First-principles data

AMSET (on r2SCAN's bands) run on diarsenic pentoxide (As2O5) (No. 15), wavelength: 213, thickness: 1000, diameter: 30, bias: 2, gap: HSE06, bands: semilocal finished: electron mobility in the photodiode = 81.3 cm²/Vs, hole mobility in the photodiode = 3.4 cm²/Vs
AMSET (on r2SCAN's bands) run on Y4O5S (No. 164), wavelength: 266, thickness: 1000, diameter: 30, bias: 2, gap: HSE06, bands: semilocal finished: electron mobility in the photodiode = 36.9 cm²/Vs, hole mobility in the photodiode = 15.4 cm²/Vs